{"compound": "bare Cu(111)", "system": "reaction Ru(tmm)(CO)3 → Ru(CO)3* + tmm* (Ru(tmm)(CO)3 = tricarbonyl(trimethylenemethane)ruthenium) at a full inhibitor layer of octylphosphonic acid (bound by OctPO3H2 → PC8H18O3* + ½ H2; 5.4 per nm²), less one molecule per cell,, 1.48 nm² cell, gas at 10 Pa", "method": "transition-state theory on r²SCAN+rVV10", "remark": "not checked against measurements; a surface atom is drawn up, over an unknown barrier; from a constrained structure, not a true saddle; its electronic state is in doubt; the final products' energy is unknown; the inhibitors move aside, over an unknown barrier; the reference layer relaxed to a lower form; with estimated vibrations", "log₁₀ of the net reaction rate per surface site (s⁻¹) at 150 °C, side reactions ignored": -42.4, "log₁₀ of the net reaction rate per surface site (s⁻¹) at 250 °C, side reactions ignored": -34.4, "log₁₀ of the net reaction rate per surface site (s⁻¹) at 350 °C, side reactions ignored": -28.9}
{"compound": "bare TiN(100) slab", "system": "reaction RuO4 → RuO3* + O* at a full inhibitor layer of 2,2,6,6-tetramethyl-3,5-heptanedione (enol) (bound by Hthd → C11H19O2* + ½ H2; 1.7 per nm²), less one molecule per cell,, 1.78 nm² slab cell, gas phase at 10 Pa", "method": "transition-state theory on r²SCAN+rVV10", "remark": "not checked against measurements; from a constrained structure, not a true saddle; its electronic state is in doubt; other bonds change too; with estimated vibrations", "log₁₀ of the net reaction rate per surface site (s⁻¹) at 150 °C, side reactions ignored": 4.3, "log₁₀ of the net reaction rate per surface site (s⁻¹) at 250 °C, side reactions ignored": 4.3, "log₁₀ of the net reaction rate per surface site (s⁻¹) at 350 °C, side reactions ignored": 4.2}
{"compound": "hydroxylated monoclinic HfO2(-111) slab with a terminal OH density of 2.3 nm⁻² and a bridging OH density of 2.3 nm⁻²", "system": "reaction HfCp(NMe2)3 → Hf(C5H5)(NMe2)2* + NMe2* (HfCp(NMe2)3 = (cyclopentadienyl)tris(dimethylamido)hafnium), 1.31 nm² slab cell, gas phase at 10 Pa", "method": "transition-state theory on r²SCAN+rVV10", "remark": "this method missed its lab check on sticking probabilities; the product can fall back, so it assumes a further step that takes 1 s; with estimated vibrations", "log₁₀ of the net reaction rate per surface site (s⁻¹) at 150 °C, side reactions ignored": 4.1, "log₁₀ of the net reaction rate per surface site (s⁻¹) at 250 °C, side reactions ignored": 3.4, "log₁₀ of the net reaction rate per surface site (s⁻¹) at 350 °C, side reactions ignored": 0.6, "log₁₀ of the net reaction rate per surface site (s⁻¹) at 450 °C, side reactions ignored": -1.9}
{"compound": "amorphous SiO2 with 4.1×10¹⁴ OH/cm²", "system": "reaction O-H* + GaCl3 → O-GaCl2* + HCl at a full inhibitor layer of (dimethylamino)trimethylsilane (bound by SiMe3(NMe2) + H* → SiC3H9* + C2H7N; 2.8 per nm²), 1.45 nm² slab cell, gas phase at 10 Pa", "method": "transition-state theory on ωB97M-V//r²SCAN+rVV10", "remark": "not checked against measurements; includes a rearrangement of the surface; one patch of a glass that a learned potential made; the slab has a lower form; with estimated vibrations", "log₁₀ of the net reaction rate per surface site (s⁻¹) at 150 °C, side reactions ignored": -1.2, "log₁₀ of the net reaction rate per surface site (s⁻¹) at 250 °C, side reactions ignored": -1.1, "log₁₀ of the net reaction rate per surface site (s⁻¹) at 350 °C, side reactions ignored": -1.1}
{"compound": "bare W(110)", "system": "reaction Ru(tmm)(CO)3 → Ru(tmm)(CO)3* (between the inhibitors; Ru(tmm)(CO)3 = tricarbonyl(trimethylenemethane)ruthenium) at a full inhibitor layer of butanal (bound by butanal → C4H7O* + ½ H2; 4.0 per nm²), less one molecule per cell,, 1.48 nm² cell, gas at 10 Pa", "method": "transition-state theory on r²SCAN+rVV10", "remark": "not checked against measurements; from a constrained structure, not a true saddle; the inhibitors move aside, over an unknown barrier; the top may be a constrained point on the way into the layer; the top may be too high; with estimated vibrations", "log₁₀ of the net reaction rate per surface site (s⁻¹) at 150 °C, side reactions ignored": -0.7, "log₁₀ of the net reaction rate per surface site (s⁻¹) at 250 °C, side reactions ignored": -1.2, "log₁₀ of the net reaction rate per surface site (s⁻¹) at 350 °C, side reactions ignored": -1.4}